When orthorhombic lithium tantalate (LiTaO3) (Pnma) is calculated with r2SCAN, the average Bader volume of Li is 2.8 Å³, the average Bader volume of Ta is 9.5 Å³ and the average Bader volume of O is 12.8 Å³.
When monoclinic Ag2HgSnTe2S2 (C2) is calculated with r²SCAN+rVV10, the average Bader volume of Ag is 23.1 Å³, the average Bader volume of Hg is 27.4 Å³, the average Bader volume of Sn is 22.5 Å³, the average Bader volume of Te is 37.8 Å³ and the average Bader volume of S is 27.0 Å³.
We ran r²SCAN+rVV10 on rhombohedral rubidium potassium gold arsenide (Rb2KAu3As2) (R-3m) and found that its average Bader volume of Rb is 26.6 Å³, its average Bader volume of K is 25.0 Å³, its average Bader volume of Au is 28.1 Å³ and its average Bader volume of As is 33.8 Å³.
We ran r2SCAN on tetragonal intermetallic FeRhIrPd (P4mm) and found that its average Bader volume of Fe is 10.0 Å³, its average Bader volume of Rh is 14.1 Å³, its average Bader volume of Ir is 15.9 Å³ and its average Bader volume of Pd is 15.5 Å³.
When quadruple perovskite LaCu3Ru4O12 is calculated with r2SCAN, the average Bader volume of La is 15.8 Å³, the average Bader volume of Cu is 9.5 Å³, the average Bader volume of Ru is 10.7 Å³ and the average Bader volume of O is 10.1 Å³.
When Hf3Zr3CoGa2 (P-62m) is calculated with r2SCAN, the average Bader volume of Hf is 18.0 Å³, the average Bader volume of Zr is 17.6 Å³, the average Bader volume of Co is 20.6 Å³ and the average Bader volume of Ga is 24.1 Å³.
When CrNi12Ga3 (P4/mmm) is calculated with r2SCAN, the average Bader volume of Cr is 9.6 Å³, the average Bader volume of Ni is 11.2 Å³ and the average Bader volume of Ga is 10.9 Å³.
We ran r²SCAN+rVV10 on monoclinic cobalt iridium telluride (Co5IrTe12) (C2/m) and found that its average Bader volume of Co is 12.0 Å³, its average Bader volume of Ir is 19.8 Å³ and its average Bader volume of Te is 28.5 Å³.
When cubic gadolinium gold antimonide (Gd3Au3Sb4) (I-43d) is calculated with r²SCAN+rVV10, the average Bader volume of Gd is 18.1 Å³, the average Bader volume of Au is 24.6 Å³ and the average Bader volume of Sb is 28.7 Å³.
We ran r²SCAN+rVV10 on tetragonal lithium gallium aluminum telluride (Li2GaAlTe4) (I-4) and found that its average Bader volume of Li is 4.0 Å³, its average Bader volume of Ga is 17.8 Å³, its average Bader volume of Al is 8.3 Å³ and its average Bader volume of Te is 50.6 Å³.
When tetragonal intermetallic Zr3Zn2In (P4/mmm) is calculated with r2SCAN, the average Bader volume of Zr is 17.3 Å³, the average Bader volume of Zn is 19.9 Å³ and the average Bader volume of In is 25.1 Å³.
We ran r²SCAN+U on cubic francium potassium chromium fluoride (Fr2KCrF6) (Fm-3m) and found that its average Bader volume of Fr is 36.6 Å³, its average Bader volume of K is 18.3 Å³, its average Bader volume of Cr is 7.5 Å³ and its average Bader volume of F is 14.9 Å³.
When orthorhombic C5H11NO (Fdd2) is calculated with r²SCAN+rVV10, the average Bader volume of C is 7.6 Å³, the average Bader volume of H is 6.3 Å³, the average Bader volume of O is 15.8 Å³ and the average Bader volume of N is 12.5 Å³.
When orthorhombic calcium lanthanum palladium arsenide (CaLa2Pd4As4) (Pmmm) is calculated with r2SCAN, the average Bader volume of Ca is 14.1 Å³, the average Bader volume of La is 21.5 Å³, the average Bader volume of Pd is 20.7 Å³ and the average Bader volume of As is 22.2 Å³.
We ran r²SCAN+rVV10 on monoclinic Sn(OH)Cl3·3H2O (P21/c) and found that its average Bader volume of Sn is 11.3 Å³, its average Bader volume of O is 16.8 Å³, its average Bader volume of H is 1.9 Å³ and its average Bader volume of Cl is 30.9 Å³.
We ran r2SCAN on cubic titanium platinum silicide (TiPtSi) (F-43m) and found that its average Bader volume of Ti is 9.9 Å³, its average Bader volume of Pt is 24.8 Å³ and its average Bader volume of Si is 15.8 Å³.